P substituting for Al at the coincidence interface of NiAl(110) with Si-terminated 3C-SiC(111), substituting on the most open Al site, one solute atom per 1.16 nm², matched at 10:14 surface cells, rotated by 10.9°, SiC strained by 1.4% and -0.6% by r²SCAN (remark: not checked against measurements; an idealized interface, with no sites tried inside the SiC) => segregation energy from a substitutional site in bulk NiAl (negative if bound) -1.18 eV
second transition state in the aqueous cleavage of the Si-N bond of Si(OH)3-NHSiH3 (a cluster model of silicon nitride) by F⁻ with NH4⁺, 3 further explicit waters, etchant at 1 mol/L, its parts already together, associative path; at this point: H transfer by ωB97M-V/SMD//B3LYP-D4 => Si-N Wiberg bond order (bond to the leaving group) 0.52, intrinsic atomic orbital charge on the central Si 1.88 e, intrinsic atomic orbital charge on the leaving N -1.07 e
Mg-doped wurtzite GaN with 6.25% cation substitution and compensating N vacancies on 2.08% of N sites, stress-free, one quasi-random Ga45Mg3N47 cell, single domain by r²SCAN (remark: not checked against measurements) => elastic constant C11 326 GPa, elastic constant C12 124 GPa, elastic constant C13 92 GPa, elastic constant C33 362 GPa, elastic constant C44 88 GPa
fully strained (unrelaxed in-plane) epitaxial Cu layer on Ir(110) by r2SCAN+rVV10 (remark: this method missed its lab check on wetting) => energy per atom to add monolayer 1 from the unstrained bulk metal (negative if it wets) -0.64 eV, energy per atom to add monolayer 2 from the unstrained bulk metal -0.02 eV, energy per atom to add monolayer 3 from the unstrained bulk metal 0.12 eV, change in surface energy from the first monolayer, against the bulk metal -0.98 J/m², binding energy per atom of the first monolayer against free atoms (positive if bound) 4.77 eV, energy per atom to bury the first monolayer under the substrate's top layer 1.00 eV
clean (111) surface of rhodium, Cl atom (bonded to 3 Rh of the surface) of reacted SiMeCl3 (split into CH3Cl2Si (on Rh) and Cl (on Rh)), coverage 1.01 per nm² by r2SCAN ΔSCF on r2SCAN+rVV10 geometries (remark: not checked against measurements; other products may be lower) => core-level Cl 2p3/2 binding-energy shift (relative to Cl bonded to Si in gaseous SiMeCl3, after adding the adsorbate-free surface's work function) -2.50 eV, initial-state part of the Cl 2p3/2 shift (relative to Cl bonded to Si in gaseous SiMeCl3, after adding the adsorbate-free surface's work function) 1.04 eV, final-state (screening) part of the Cl 2p3/2 shift (relative to Cl bonded to Si in gaseous SiMeCl3, after adding the adsorbate-free surface's work function) -3.54 eV
H–acac bond cleavage in adsorbed Hacac to give acac* and H* on the (111) face of Mo, Hacac: acetylacetone (enol), acac: acetylacetonate by harmonic transition-state theory on optB88-vdW//rev-vdW-DF2 (remark: the same calculation in rev-vdW-DF2 missed its lab check on barriers) => log10 of the forward rate constant in s⁻¹ (200 °C) 9.3, log10 of the forward rate constant in s⁻¹ (300 °C) 10.0, log10 of the forward rate constant in s⁻¹ (400 °C) 10.6, log10 of the backward rate constant in s⁻¹ (300 °C, per site at unit coverages) -0.8, log10 of the reaction probability per collision from the gas (300 °C) 0.0
InGaZnO$_4$ (amorphous), O atom (bonded to 3 In and 1 Ga; 3.10 Å from the defect) at interstitial H (charge -1; as H on metal; nearest metals Ga at 1.8 Å, In at 2.0 Å, Ga at 2.9 Å, In at 2.9 Å and In at 3.0 Å) by HSE06 on r2SCAN geometries (remark: such values missed their lab check; a learned potential made the glass; usually not the lowest form at this charge) => quadrupole coupling C_Q of ¹⁷O -1.80 MHz
gaseous Rh(OMe)⁺, doublet, rearranged, cation of: methoxorhodium by ωB97X-D3(BJ) => zero-point energy 1.004 eV, lowest harmonic wavenumber 122 cm-1, highest harmonic wavenumber 3185 cm-1
wurtzite AlN [P6$_3$mc], cadmium-for-aluminum substitution (Cd$_{\mathrm{Al}}$), in its lowest form at each charge by DD-r2SCAN (remark: not checked against measurements) => lowest principal value of the elastic dipole (positive if it expands the crystal) (charge +1, Fermi level at the valence band top) 8.7 eV, middle principal value of the elastic dipole (positive if it expands the crystal) (charge +1, Fermi level at the valence band top) 15.0 eV, highest principal value of the elastic dipole (positive if it expands the crystal) (charge +1, Fermi level at the valence band top) 18.2 eV
gas-phase dissociative electron attachment e⁻ + GeMe(OMe)2 → GeMe(OMe) + OCH3⁻ by ωB97M-V//ωB97X-D3(BJ) (remark: not checked against measurements) => thermochemical threshold energy at 0 K 0.57 eV
C6H6 adsorbed on Si-terminated C49-TiSi2(021) (axes a < c < b) by optB88-vdW//rev-vdW-DF2 (remark: the same calculation in rev-vdW-DF2 missed its lab check on binding energies) => harmonic free energy of adsorption at 10 Pa (200 °C) 0.53 eV, harmonic free energy of adsorption at 10 Pa (300 °C) 0.75 eV, harmonic free energy of adsorption at 10 Pa (400 °C) 0.96 eV
pristine (0001) facet of α-phase Al$_2$O$_3$, I atom (bonded to Hf, and to Al of the surface; one of 3 alike) of intact adsorbed HfI4, coverage 0.73 per nm² by r2SCAN+rVV10 (remark: at best metastable, as a reacted form is lower) => bond length I-Hf 3.01 Å, bond length I-Al (to the surface) 2.64 Å, height above the adsorbate-free surface's top heavy atom 2.8 Å
V_O–2H complex near the interface of a-HfO$_2$ on a-InGaZn$_4$O$_7$, 5.4 Å into the amorphous HfO2 from interface 1 by r²SCAN (remark: one site in one model; shallow levels aren't counted; the passivant doesn't stay bonded at the defect; the defect moves or rebonds away from this site) => stable charge across the gap of amorphous InGaZn4O7 4 e
In-Ga-Zn oxide (amorphous, 5:1:3 metal atomic ratio), O atom (bonded to 4 In at 2.11 to 2.32 Å), defect-free, quenched sample 4 by r2SCAN with semicore states (remark: such values missed their lab check; a learned potential made the glass) => quadrupole coupling C_Q of ¹⁷O 3.18 MHz
reaction BH(NH$_2$)$_2$(g) → B(NH$_2$)$_2$(g) + H(g) by B2GP-PLYP-D3(BJ)//ωB97X-D3(BJ) (remark: not checked against measurements) => bond dissociation energy at 0 K 4.49 eV
Pb [Fm-3m], slip by 1/6[11-2] on (111) by r²SCAN (remark: not checked against measurements) => unstable stacking fault energy (relaxed only along the normal) 48.0 mJ/m², fraction of the slip at the energy's maximum (relaxed only along the normal) 0.74, greatest restoring stress (relaxed only along the normal) 0.60 GPa, fault energy after the whole slip (relaxed only along the normal) 44.2 mJ/m²
amorphous Si3N4 with 4.3 NH2 and 4.3 NH per nm², reaction N-H* + Ti(NMe2)4 → N-Ti(NMe2)3* + HNMe2 (Ti(NMe2)4 = tetrakis(dimethylamido)titanium) at a full inhibitor layer of acetylacetone (enol) (bound by Hacac + NH2* → C5H7O2* + NH3; 3.4 per nm²), less one molecule per cell,, 1.16 nm² cell, gas at 10 Pa by transition-state theory on HSE06-D3(BJ)//r2SCAN+rVV10 (remark: not checked against measurements; a higher saddle may lie on the way; from a constrained structure, not a true saddle; its edge-sharing tetrahedra may be unusually reactive; one patch of a glass that a learned potential made; the slab has a lower form; with estimated vibrations) => log10 of the net rate per site in s⁻¹, ignoring competing reactions (150 °C) -30.7, log10 of the net rate per site in s⁻¹, ignoring competing reactions (250 °C) -25.6, log10 of the net rate per site in s⁻¹, ignoring competing reactions (350 °C) -22.1
α-cristobalite SiO$_2$(101) surface with a single-silanol density of 4.9 nm⁻², reaction O-Hf(NEt2)3* → O-Hf(NHEt)(NEt2)2* + CH2=CH2 (alkene elimination; following O-H* + Hf(NEt2)4 → O-Hf(NEt2)3* + HNEt2; the grafted Hf is bonded to one O and one OH of the surface), 1.63 nm² cell by ωB97M-V//r2SCAN+rVV10 (remark: not checked against measurements) => reaction energy (to the separated products) 1.19 eV, reaction energy (to the separated products, at the best site found) 0.83 eV, reaction energy (to the adsorbed products, before desorption) 0.78 eV, desorption energy of the gaseous product 0.41 eV
a-HfO$_2$ (6.7 OH/nm²), reaction HfCl4 → HfCl3* + Cl* at a full inhibitor layer of iodoethane (bound by EtI → C2H5* + I*; 1.7 per nm²), 1.19 nm² cell, gas at 10 Pa by transition-state theory on optB88-vdW//r2SCAN+rVV10 (remark: not checked against measurements; one patch of a glass that a learned potential made; the product can fall back, so it assumes a further step that takes 1 s; with estimated vibrations) => log10 of the net rate per site in s⁻¹, ignoring competing reactions (150 °C) -6.3, log10 of the net rate per site in s⁻¹, ignoring competing reactions (250 °C) -4.9, log10 of the net rate per site in s⁻¹, ignoring competing reactions (350 °C) -4.9
the reaction CHNH2* → NH2* + CH* on Si-terminated IrSi(011) (axes b < a < c) by r2SCAN+rVV10//rev-vdW-DF2 (remark: not checked against measurements) => reaction energy (each species adsorbed separately) 0.05 eV
aqueous conversion of [Fe(C3H5NO2S)(H2O)3]⁺ (octahedral, sextet, ligand bound by 1 amine N, 1 carboxyl O and 1 thiol S) to [Fe(C3H5NO2S)(H2O)4]⁺ (octahedral, sextet, ligand bound by 1 amine N and 1 thiol S), balanced by liquid water; ligand, in any protonation state: L-cysteinate by ωB97M-V/SMD//B3LYP-D4 with no outer waters (remark: not checked against measurements; a ligand is largely a radical, so the oxidation state is only formal) => standard Gibbs energy change at 25 °C 26.3 kJ/mol
monolayer GeSe (SnS type), at -4% biaxial strain, relaxed from a polar start by LDA (remark: not checked against measurements) => lattice constant along the armchair axis 3.865 Å, lattice constant along the zigzag axis 3.756 Å, thickness between its outer atomic planes 2.72 Å, polar displacement of the metals along the armchair axis 0.096 Å, in-plane 2D polarization 164 pC/m, effective charge of a metal atom over its polar displacement 7.8 e
Gd-substituted wurtzite AlN (33.3% cation-site substitution), (0001) film at +3% biaxial strain, one quasi-random Al32Gd16N48 cell, single domain by r2SCAN+rVV10 (remark: this method missed its lab check) => piezoelectric constant d33,f of a clamped film (along its normal) 10.75 pm/V
CuAl$_2$ intermetallic [I4/mcm], free-standing (110) slab, 0.99 nm thick,, 9 atomic layers, both faces Al-terminated and cut 1.35 Å above the next Al layer by RPBE on rescaled r2SCAN geometries (remark: not checked against measurements) => excess energy over the bulk crystal (0 K, surplus atoms referred to Al metal) 0.182 eV/atom, excess energy per nominal surface area (0 K, surplus atoms referred to Al metal) 0.96 J/m²